First-principles data

At the an optimally tuned hybrid (PBE-based, with a spin-orbit correction) level, AgCuCdSiS4 (No. 7) shows an offset of the lowest direct gap above the band gap, calculated with the optimally tuned hybrid of 0.00 eV.
At the an optimally tuned hybrid (PBE-based, with a spin-orbit correction) level, Cu2HfSe3 (No. 9) shows an offset of the lowest direct gap above the band gap, calculated with the optimally tuned hybrid of 0.29 eV.